Calculated properties

GeMg2O6Ti in R3 by SCAN → electron band mass 1.51 m0